Computed values

According to DFT (LDA), rhombohedral W₄SO₇ (R3) has an electronic DOS in a window of about ±0.4 eV centered on the Fermi energy of 0.482 states/eV per atom.
At the rev-vdW-DF2 level, TiSn3TeS7 (Pm) shows an electronic DOS in a window of about ±0.4 eV centered on the Fermi energy of 0.176 states/eV per atom.
According to MVS, tetragonal chromium nitride (CrN) (I4/mmm) (+2% biaxial (110) strain at constant perpendicular cell length) has an electronic DOS in a window of about ±0.4 eV centered on the Fermi energy of 0.197 states/eV per atom and a maximum atom-resolved spin moment of 2.729 μ_B. As measured, unstrained CrN (phase not stated) has an ordered moment of 2.4 μB (for Cr, 77 K).
At the AM05 level, orthorhombic Pd₂As (Cmc2₁) ((001) plane strained biaxially by -2.4%) shows an electronic DOS in a window of about ±0.4 eV centered on the Fermi energy of 0.383 states/eV per atom.
According to rVV10, orthorhombic ReV₃S₆Se₂ (Imm2) (with the lattice vectors of Ta₃ReS₆Se₂) has an electronic DOS in a window of about ±0.4 eV centered on the Fermi energy of 0.312 states/eV per atom, a spin polarization near the Fermi level of -32.33 % and a maximum atom-resolved spin moment of 0.883 μ_B.
At the WC level, La5Cd2Sn (I4/mcm) (-3.6% biaxial strain in the (001) plane) shows an electronic DOS in a window of about ±0.4 eV centered on the Fermi energy of 1.494 states/eV per atom.
According to DFT-PBEsol, orthorhombic GaCo₅C₂ (Immm) ((001) plane strained biaxially by -0.5%) has an electronic DOS in a window of about ±0.4 eV centered on the Fermi energy of 0.840 states/eV per atom, a maximum atom-resolved spin moment of 0.941 μ_B and an avg. in-plane stress (+ = tension) of -1.747 GPa.
At the revTPSS level, tetragonal Ni₆Ti₄ScMg (I4/mmm) shows an electronic DOS in a window of about ±0.4 eV centered on the Fermi energy of 1.015 states/eV per atom.
At the DFT-PBEsol level, cubic Nb₂Lu₂O₇ (Fd3̄m) shows an electronic DOS in a window of about ±0.4 eV centered on the Fermi energy of 0.425 states/eV per atom.
At the MS-B86bl level, Al2IrCrO8 (Cmmm) shows an electronic DOS in a window of about ±0.4 eV centered on the Fermi energy of 0.375 states/eV per atom, a spin polarization near the Fermi level of 21.04 % and a maximum atom-resolved spin moment of 1.904 μ_B.
At the vdW-DF level, monoclinic RhIrMn₃Se₈ (Cm) (external pressure of 2 GPa) (remark: not the ground state) shows an electronic DOS in a window of about ±0.4 eV centered on the Fermi energy of 0.539 states/eV per atom, a spin polarization near the Fermi level of 10.67 % and a maximum atom-resolved spin moment of 3.731 μ_B.
At the DFT-r2SCAN level, Fe12Ga2SiGe (I4/mmm) (spins ferromagnetic) shows an electronic DOS in a window of about ±0.4 eV centered on the Fermi energy of 0.744 states/eV per atom, a spin polarization near the Fermi level of -48.36 % and a maximum atom-resolved spin moment of 2.588 μ_B.
At the DFT-PBEsol level, Ta7Co6 (R-3m) (at 6 GPa) shows an electronic DOS in a window of about ±0.4 eV centered on the Fermi energy of 1.000 states/eV per atom.
According to DFT-PBEsol, tetragonal Mn₆HgTe₇ (I4̄m2) has an electronic DOS in a window of about ±0.4 eV centered on the Fermi energy of 0.613 states/eV per atom, a spin polarization near the Fermi level of -63.16 % and a maximum atom-resolved spin moment of 4.252 μ_B.
According to rev-vdW-DF2, tetragonal FeMgO₂ (P4/mmm) has an electronic DOS in a window of about ±0.4 eV centered on the Fermi energy of 0.617 states/eV per atom, a spin polarization near the Fermi level of -74.37 % and a maximum atom-resolved spin moment of 3.549 μ_B.
According to DFT-r2SCAN, monoclinic Ge₆Si₅C₃ (Cm) (external pressure of 4 GPa) has an electronic DOS in a window of about ±0.4 eV centered on the Fermi energy of 0.055 states/eV per atom.
According to DFT-HSE06, monoclinic Sn₆Ru₅Fe (C2/m) has an electronic DOS in a window of about ±0.4 eV centered on the Fermi energy of 0.365 states/eV per atom, a spin polarization near the Fermi level of -32.60 % and a maximum atom-resolved spin moment of 3.210 μ_B.
At the DFT-HSE06 level, hcp lutetium shows an electronic DOS in a window of about ±0.4 eV centered on the Fermi energy of 1.227 states/eV per atom.
According to revTPSS, orthorhombic CoHfSi (Pnma) has an electronic DOS in a window of about ±0.4 eV centered on the Fermi energy of 0.669 states/eV per atom.
According to DFT-r2SCAN, trigonal VTi₃Si₂N₂ (P3̄m1) (with the lattice vectors of Ti₃VAl₂N₂) has an electronic DOS in a window of about ±0.4 eV centered on the Fermi energy of 0.553 states/eV per atom.
At the r2SCAN+SOC level, orthorhombic InAl₃Ru₂Ag (Amm2) (+3.6% biaxial (001) strain at constant perpendicular cell length) shows an electronic DOS in a window of about ±0.4 eV centered on the Fermi energy of 0.403 states/eV per atom.
According to rev-vdW-DF2, W2MoReSe8 (Imm2) (+3% biaxial strain in the (010) plane) has an electronic DOS in a window of about ±0.4 eV centered on the Fermi energy of 0.286 states/eV per atom, an E_strain of 18.94 meV per atom and an avg. in-plane stress (+ = tension) of 4.583 GPa.
According to TASK, tetragonal Fe₅Si₇ (I4mm) ((001) plane strained biaxially by -2%) has an electronic DOS in a window of about ±0.4 eV centered on the Fermi energy of 0.512 states/eV per atom, a spin polarization near the Fermi level of -62.94 % and a maximum atom-resolved spin moment of 1.480 μ_B.
At the DFT-PBEsol level, Ag2BiGaSe4 (P1) (P1 order) shows an electronic DOS in a window of about ±0.4 eV centered on the Fermi energy of 0.239 states/eV per atom and a ΔE relative to the C2/m configuration of 2.318 meV per atom.
At the rSCAN level, tetragonal PbFeGe (P4/mbm) shows an electronic DOS in a window of about ±0.4 eV centered on the Fermi energy of 0.570 states/eV per atom, a spin polarization near the Fermi level of -30.93 % and a maximum atom-resolved spin moment of 2.733 μ_B.
At the rev-vdW-DF2 level, WHfS2Te2 (P-3m1) (-0.5% biaxial strain in the (0001) plane) shows an electronic DOS in a window of about ±0.4 eV centered on the Fermi energy of 0.447 states/eV per atom, an E_strain of 0.905 meV per atom and an avg. in-plane stress (+ = tension) of -0.905 GPa.
According to OFR2, tetragonal Cu₅Ru₃Nb₈ (P4mm) has an electronic DOS in a window of about ±0.4 eV centered on the Fermi energy of 0.751 states/eV per atom.
At the mBEEF level, tetragonal NiPt₂Mg (P4/mmm) (FM spin arrangement) shows an electronic DOS in a window of about ±0.4 eV centered on the Fermi energy of 0.597 states/eV per atom, a spin polarization near the Fermi level of -35.73 % and a maximum atom-resolved spin moment of 0.919 μ_B.
According to DFT (LDA), triclinic C₂₀H₂₀F₆O₄PS₁₂ (P1̄) (external pressure of 1.5 GPa) has an electronic DOS in a window of about ±0.4 eV centered on the Fermi energy of 0.062 states/eV per atom.
At the DFT-r2SCAN level, tetragonal Pd₄RuFe₃Sc₈ (I4/mmm) (external pressure of 3 GPa) shows an electronic DOS in a window of about ±0.4 eV centered on the Fermi energy of 0.312 states/eV per atom.
At the v2-sregTM level, orthorhombic Cr₂OTeCl₂ (Pmmn) (external pressure of 1 GPa) shows an electronic DOS in a window of about ±0.4 eV centered on the Fermi energy of 0.414 states/eV per atom, a spin polarization near the Fermi level of 87.50 % and a maximum atom-resolved spin moment of 3.408 μ_B.
At the DFT-r2SCAN level, triclinic In₄Co₃FeTi₈ (P1) (external pressure of 8 GPa) shows an electronic DOS in a window of about ±0.4 eV centered on the Fermi energy of 0.812 states/eV per atom.